Calculated properties

Within DFT-PBEsol, TiSiO4 (space group F-43m) (at 6 GPa) is found to have an a of 7.785 Å, a volumetric mass density of 1.970 g cm⁻³, an average nearest-neighbour interatomic distance of 1.630 Å, a shortest Ti–X distance (X in the first shell) of 1.768 Å, a longest Ti bond length in the first coordination shell of 1.768 Å and a relative change in volume ΔV/V_0 of -4.594 %.
Within PBE+D3(BJ), CuTe2Cl (space group #14) is found to have a calculated bandgap energy of 0.49 eV. In the lab, it shows an optical gap of 1.2 eV (single crystal, 298 K, spectral reflectance).